Relaxed structures from a DFT study of Al(CH3CH(CH2)CH3)Cl adsorbed on Al/Ru-terminated RuAl(110)

They can include metastable forms and reference structures, such as a clean host or a free molecule. Learned potentials proposed many of the starting structures, and made any amorphous part.

A slab (Al33C4ClH9Ru32), relaxed in rev-vdW-DF2 with the first 32 atoms held:
79
Lattice="10.3674 0 0 -3.4558 9.7744 0 0 0 25" pbc="T T F"
Ru 0.864 1.222 6
Al 3.456 1.222 6
Ru 6.048 1.222 6
Al 8.639 1.222 6
Al 0 3.665 6
Ru 2.592 3.665 6
Al 5.184 3.665 6
Ru 7.776 3.665 6
Ru -0.864 6.109 6
Al 1.728 6.109 6
Ru 4.32 6.109 6
Al 6.912 6.109 6
Al -1.728 8.553 6
Ru 0.864 8.553 6
Al 3.456 8.553 6
Ru 6.048 8.553 6
Al 0 0 8.116
Ru 2.592 0 8.116
Al 5.184 0 8.116
Ru 7.776 0 8.116
Ru -0.864 2.444 8.116
Al 1.728 2.444 8.116
Ru 4.32 2.444 8.116
Al 6.912 2.444 8.116
Al -1.728 4.887 8.116
Ru 0.864 4.887 8.116
Al 3.456 4.887 8.116
Ru 6.048 4.887 8.116
Ru -2.592 7.331 8.116
Al 0 7.331 8.116
Ru 2.592 7.331 8.116
Al 5.184 7.331 8.116
Ru 0.869 1.23 10.22
Al 3.463 1.227 10.197
Ru 6.056 1.207 10.208
Al 8.651 1.239 10.231
Ru 2.592 3.667 10.211
Al 5.186 3.655 10.222
Ru 7.771 3.657 10.205
Ru -0.853 6.117 10.204
Al 1.743 6.125 10.171
Ru 4.33 6.095 10.213
Al 6.916 6.119 10.223
Al -1.744 8.546 10.231
Al 3.449 8.534 10.216
Ru 0.855 8.56 10.203
Ru 6.038 8.553 10.211
Al -0.016 3.651 10.268
Al -1.727 4.896 12.227
Ru 2.613 0.049 12.283
Ru 4.3 2.401 12.303
Al 6.876 2.44 12.323
Al 1.693 2.5 12.324
Ru 6.049 4.886 12.308
Ru 0.904 4.959 12.338
Ru 2.551 7.268 12.305
Al 5.146 7.326 12.342
Al -0.04 7.37 12.326
Al 1.749 9.729 12.34
Al -3.437 9.768 12.316
Ru 4.312 9.759 12.281
Al 3.489 4.848 12.363
Ru 7.736 7.335 12.358
Ru 9.435 2.419 12.455
H -2.204 6.828 14.297
Al -0.173 4.174 14.397
H 7.144 4.578 14.879
Cl -0.6 2.009 14.952
C -2.229 7.11 15.396
H 7.168 7.584 15.598
H -1.427 7.843 15.556
C 7.199 4.838 15.958
C -0.629 5.215 16.044
H 0.135 6.006 16.142
H 6.223 5.263 16.237
C -2.035 5.833 16.216
H 7.344 3.9 16.514
H -0.449 4.504 16.871
H -2.12 6.15 17.276

A slab (Al33C4ClH9Ru32), relaxed in rev-vdW-DF2 with the first 32 atoms held:
79
Lattice="10.3674 0 0 -3.4558 9.7744 0 0 0 25" pbc="T T F"
Ru 0.864 1.222 6
Al 3.456 1.222 6
Ru 6.048 1.222 6
Al 8.639 1.222 6
Al 0 3.665 6
Ru 2.592 3.665 6
Al 5.184 3.665 6
Ru 7.776 3.665 6
Ru -0.864 6.109 6
Al 1.728 6.109 6
Ru 4.32 6.109 6
Al 6.912 6.109 6
Al -1.728 8.553 6
Ru 0.864 8.553 6
Al 3.456 8.553 6
Ru 6.048 8.553 6
Al 0 0 8.116
Ru 2.592 0 8.116
Al 5.184 0 8.116
Ru 7.776 0 8.116
Ru -0.864 2.444 8.116
Al 1.728 2.444 8.116
Ru 4.32 2.444 8.116
Al 6.912 2.444 8.116
Al -1.728 4.887 8.116
Ru 0.864 4.887 8.116
Al 3.456 4.887 8.116
Ru 6.048 4.887 8.116
Ru -2.592 7.331 8.116
Al 0 7.331 8.116
Ru 2.592 7.331 8.116
Al 5.184 7.331 8.116
Ru 0.862 1.212 10.208
Al 3.469 1.236 10.224
Ru 6.055 1.21 10.213
Al 8.655 1.243 10.233
Al 5.178 3.643 10.232
Ru 2.591 3.678 10.207
Ru 7.776 3.675 10.22
Ru -0.859 6.107 10.208
Al 1.743 6.135 10.169
Ru 4.333 6.101 10.202
Al 6.917 6.122 10.198
Al -1.743 8.544 10.215
Al 3.438 8.537 10.215
Ru 0.844 8.56 10.213
Ru 6.028 8.559 10.21
Al -0.014 3.637 10.263
Al 1.735 2.443 12.241
Al 6.9 2.457 12.315
Al -1.667 4.877 12.32
Ru 0.914 4.949 12.314
Al 3.502 4.868 12.325
Ru 6.086 4.921 12.279
Ru 2.547 7.279 12.309
Al 5.136 7.334 12.339
Ru 7.744 7.303 12.308
Al 1.732 9.745 12.344
Al 6.917 9.743 12.333
Ru -0.87 9.766 12.288
Ru 4.307 9.761 12.279
Ru 4.332 2.411 12.374
Al -0.044 7.345 12.36
Ru 9.507 2.375 12.465
H 3.572 2.491 14.314
Al 0.512 3.721 14.387
Cl 8.992 2.614 14.973
H 3.27 4.854 15.099
H 5.044 3.079 15.226
C 3.975 2.84 15.317
C 3.168 4.03 15.836
H 3.868 1.957 15.969
C 1.677 3.693 16.001
H 1.552 2.706 16.484
H 1.204 4.423 16.687
H 4.847 4.796 17.013
C 3.787 4.529 17.148
H 3.255 5.42 17.515
H 3.726 3.754 17.929

A slab (Al33C4ClH9Ru32), relaxed in rev-vdW-DF2 with the first 32 atoms held:
79
Lattice="10.3674 0 0 -3.4558 9.7744 0 0 0 25" pbc="T T F"
Ru 0.864 1.222 6
Al 3.456 1.222 6
Ru 6.048 1.222 6
Al 8.639 1.222 6
Al 0 3.665 6
Ru 2.592 3.665 6
Al 5.184 3.665 6
Ru 7.776 3.665 6
Ru -0.864 6.109 6
Al 1.728 6.109 6
Ru 4.32 6.109 6
Al 6.912 6.109 6
Al -1.728 8.553 6
Ru 0.864 8.553 6
Al 3.456 8.553 6
Ru 6.048 8.553 6
Al 0 0 8.116
Ru 2.592 0 8.116
Al 5.184 0 8.116
Ru 7.776 0 8.116
Ru -0.864 2.444 8.116
Al 1.728 2.444 8.116
Ru 4.32 2.444 8.116
Al 6.912 2.444 8.116
Al -1.728 4.887 8.116
Ru 0.864 4.887 8.116
Al 3.456 4.887 8.116
Ru 6.048 4.887 8.116
Ru -2.592 7.331 8.116
Al 0 7.331 8.116
Ru 2.592 7.331 8.116
Al 5.184 7.331 8.116
Ru 0.868 1.235 10.204
Al 3.455 1.205 10.231
Ru 6.053 1.229 10.22
Al 0.01 3.685 10.17
Ru 2.602 3.66 10.202
Al 5.186 3.674 10.197
Ru 7.776 3.666 10.211
Ru -0.881 6.114 10.213
Al 1.712 6.097 10.216
Ru 4.303 6.112 10.208
Al 6.901 6.107 10.222
Ru 0.868 8.544 10.211
Ru 6.041 8.546 10.205
Al -1.72 8.561 10.223
Al 3.468 8.57 10.231
Al 8.631 1.202 10.267
Al 0.007 0.004 12.227
Al 5.171 0.016 12.316
Al 1.778 2.42 12.326
Al 6.976 2.43 12.324
Ru -0.81 2.507 12.336
Ru 4.358 2.48 12.284
Ru 0.818 4.828 12.305
Al 3.405 4.893 12.34
Ru 6.013 4.855 12.304
Al 0.008 7.295 12.342
Ru 2.58 7.319 12.281
Al 5.191 7.296 12.324
Ru 7.773 7.332 12.307
Al 8.591 4.906 12.362
Ru -0.848 9.738 12.359
Ru 4.319 9.702 12.455
H 1.982 0.186 14.3
Al 9.174 1.233 14.396
H 7.098 8.271 14.902
Cl 7.278 0.105 14.953
C 2.257 0.271 15.398
H 2.685 1.272 15.546
H -0.431 9.288 15.608
C -0.059 1.164 16.043
C 7.333 8.417 15.978
H 0.437 2.148 16.128
C 0.989 0.043 16.223
H -2.311 7.637 16.259
H 6.403 8.249 16.541
H 9.581 1.108 16.872
H 1.319 0.076 17.281

A slab (Al33C4ClH9Ru32), relaxed in rev-vdW-DF2 with the first 32 atoms held:
79
Lattice="10.3674 0 0 -3.4558 9.7744 0 0 0 25" pbc="T T F"
Ru 0.864 1.222 6
Al 3.456 1.222 6
Ru 6.048 1.222 6
Al 8.639 1.222 6
Al 0 3.665 6
Ru 2.592 3.665 6
Al 5.184 3.665 6
Ru 7.776 3.665 6
Ru -0.864 6.109 6
Al 1.728 6.109 6
Ru 4.32 6.109 6
Al 6.912 6.109 6
Al -1.728 8.553 6
Ru 0.864 8.553 6
Al 3.456 8.553 6
Ru 6.048 8.553 6
Al 0 0 8.116
Ru 2.592 0 8.116
Al 5.184 0 8.116
Ru 7.776 0 8.116
Ru -0.864 2.444 8.116
Al 1.728 2.444 8.116
Ru 4.32 2.444 8.116
Al 6.912 2.444 8.116
Al -1.728 4.887 8.116
Ru 0.864 4.887 8.116
Al 3.456 4.887 8.116
Ru 6.048 4.887 8.116
Ru -2.592 7.331 8.116
Al 0 7.331 8.116
Ru 2.592 7.331 8.116
Al 5.184 7.331 8.116
Ru 0.856 1.237 10.209
Al 3.45 1.218 10.2
Ru 6.044 1.216 10.226
Al 8.626 1.204 10.238
Al 0.005 3.683 10.216
Ru 2.6 3.659 10.204
Al 5.198 3.67 10.232
Ru 7.784 3.662 10.214
Ru -0.876 6.123 10.213
Al 1.708 6.089 10.168
Ru 4.305 6.1 10.199
Al 6.907 6.099 10.219
Al -1.726 8.565 10.222
Ru 0.866 8.553 10.212
Ru 6.056 8.564 10.199
Al 3.474 8.572 10.264
Al 5.189 7.326 12.202
Al 0.035 0.005 12.324
Ru 2.613 0.044 12.307
Ru 4.306 2.398 12.292
Ru -0.856 2.459 12.287
Al 1.71 2.488 12.338
Al 6.896 2.453 12.334
Al 3.496 4.847 12.333
Al -1.697 4.888 12.339
Ru 0.901 4.947 12.306
Ru -2.592 7.331 12.303
Ru 2.55 7.255 12.321
Al 1.765 9.719 12.332
Ru 6.078 4.895 12.351
Al -0.032 7.369 12.36
Ru 7.841 0.012 12.469
H 5.574 5.549 14.346
Al 3.66 7.967 14.375
Cl 7.525 0.306 15.019
H 6.81 7.633 14.955
C 5.586 5.881 15.449
H 7.748 6.189 15.429
C 6.826 6.755 15.63
C 4.294 6.65 15.749
H 3.455 5.943 15.872
H 6.605 4.031 16.004
H 4.827 3.927 16.057
C 5.687 4.584 16.257
H 6.877 7.138 16.663
H 4.412 7.184 16.709
H 5.702 4.808 17.336

A slab (Al33C4ClH9Ru32), relaxed in rev-vdW-DF2 with the first 32 atoms held:
79
Lattice="10.3674 0 0 -3.4558 9.7744 0 0 0 25" pbc="T T F"
Ru 0.864 1.222 6
Al 3.456 1.222 6
Ru 6.048 1.222 6
Al 8.639 1.222 6
Al 0 3.665 6
Ru 2.592 3.665 6
Al 5.184 3.665 6
Ru 7.776 3.665 6
Ru -0.864 6.109 6
Al 1.728 6.109 6
Ru 4.32 6.109 6
Al 6.912 6.109 6
Al -1.728 8.553 6
Ru 0.864 8.553 6
Al 3.456 8.553 6
Ru 6.048 8.553 6
Al 0 0 8.116
Ru 2.592 0 8.116
Al 5.184 0 8.116
Ru 7.776 0 8.116
Ru -0.864 2.444 8.116
Al 1.728 2.444 8.116
Ru 4.32 2.444 8.116
Al 6.912 2.444 8.116
Al -1.728 4.887 8.116
Ru 0.864 4.887 8.116
Al 3.456 4.887 8.116
Ru 6.048 4.887 8.116
Ru -2.592 7.331 8.116
Al 0 7.331 8.116
Ru 2.592 7.331 8.116
Al 5.184 7.331 8.116
Ru 0.856 1.23 10.202
Al 3.449 1.203 10.216
Ru 6.038 1.223 10.212
Al 8.623 1.215 10.231
Al 0.007 3.671 10.198
Ru 2.6 3.651 10.208
Al 5.196 3.683 10.232
Ru 7.78 3.673 10.22
Ru -0.864 6.111 10.211
Al 1.729 6.098 10.221
Ru 4.315 6.101 10.206
Ru 0.874 8.539 10.213
Al -1.712 8.569 10.17
Al 3.461 8.563 10.223
Ru 6.059 8.56 10.204
Al 6.895 6.094 10.267
Al 5.185 7.339 12.23
Al 10.329 0.039 12.325
Al 1.749 2.398 12.34
Ru 4.312 2.428 12.281
Al 6.93 2.437 12.317
Ru -0.843 2.491 12.284
Ru 0.846 4.845 12.304
Al 3.421 4.883 12.324
Al 8.606 4.942 12.324
Ru 2.593 7.329 12.305
Ru -2.55 7.402 12.334
Ru -0.903 9.712 12.305
Al 1.692 9.77 12.342
Ru 7.737 0.003 12.36
Al 0.034 7.292 12.362
Ru 5.98 4.863 12.457
H 4.695 9.254 14.311
Al 6.754 6.616 14.397
H 3.734 6.993 14.95
Cl 6.306 4.458 14.957
C 4.712 9.55 15.406
H 8.973 0.512 15.531
H 7.204 0.252 15.634
C 3.803 7.28 16.02
C 6.338 7.672 16.044
H 7.102 8.467 16.113
C 4.934 8.286 16.239
H 2.828 7.705 16.303
H 3.96 6.356 16.597
H 6.54 6.971 16.875
H 4.871 8.618 17.296
